Calculated properties

ScYN$_2$ [#164], neutral N vacancy (next to 3 Sc and 3 Y), 48-atom cell, chemical potentials of the pure elements by r2SCAN -> defect formation energy 3.74 eV
Rh$_4$Ru [#12], neutral Rh vacancy, Rh-rich limit, 30-atom supercell by PBEsol -> defect formation energy 2.23 eV
Al$_7$Cu [#1], neutral Al vacancy (next to 8 Al and 4 Cu), Al-rich limit, 32-atom supercell by r2SCAN -> defect formation energy 0.63 eV
Al$_4$CuAg$_2$Ir [#156], neutral O interstitial defect, 32-atom cell, chemical potentials of the pure elements by LDA (remark: doubtful: it includes the strain energy of another functional's geometry) -> defect formation energy -2.93 eV